* monoclinic Pb$_4$SnSe$_3$TeS (space group Pm): PET-OMAD-S (machine-learned potential) formation energy -0.5 eV per atom
* tetragonal Sr$_2$Ca$_2$Bi$_2$S (space group I4/mmm): HSE (remark: doubtful: it includes the strain energy of another functional's geometry) formation energy -1.4 eV per atom
* tetragonal Ta$_5$Fe (space group P4/mmm): HSE (remark: doubtful: it includes the strain energy of another functional's geometry) formation energy 0.0 eV per atom
* monoclinic Ba$_3$Sr$_3$Ir$_3$Al$_2$Ga (space group Cm): HSE formation energy -0.5 eV per atom
* orthorhombic Mn$_8$Ga$_3$Ge (space group Amm2): SevenNet-l3i5 (machine-learned potential) formation energy -0.1 eV per atom
* monoclinic Pd$_6$Ni$_2$AgSn$_3$ (space group C2/m): vdW-DF-C09 (remark: doubtful: it includes the strain energy of another functional's geometry) formation energy -0.3 eV per atom
* BaCF (space group C2/m): r²SCAN+rVV10 (remark: doubtful: the cell isn't fully relaxed) formation energy -2.2 eV per atom
* LiNbO3-type zinc metastannate: HSE formation energy -1.6 eV per atom
* Lu6TeO12 (space group R-3): MACE-MPA-0+D3(BJ) (machine-learned potential) formation energy -3.5 eV per atom
* WRu3CoSi5 (space group P4mm): r²SCAN formation energy -0.4 eV per atom
* cubic Hf$_3$Zn$_3$N (space group Fd$\bar{3}$m): PET-MAD-S 1.6 (machine-learned potential) formation energy -0.8 eV per atom
* MgBeSe2 (space group Cm): OFR2 (remark: doubtful: it includes the strain energy of another functional's geometry) formation energy -1.0 eV per atom
* CrMnSe4 (space group P2/m), sheet, 1 layer: MACE-MPA-0 (machine-learned potential) (remark: doubtful: it includes the strain energy of another functional's geometry) formation energy -0.5 eV per atom
* monoclinic Sc$_2$ZrTi$_3$Nb$_2$C$_8$ (space group C2/m): r²SCAN formation energy -0.9 eV per atom
* monoclinic ZnCdGe$_2$P$_2$As$_2$ (space group C2): AM05 (remark: doubtful: it includes the strain energy of another functional's geometry) formation energy -0.1 eV per atom
* monoclinic Mg$_2$TaN$_3$ (space group C2/m): r²SCAN formation energy -1.3 eV per atom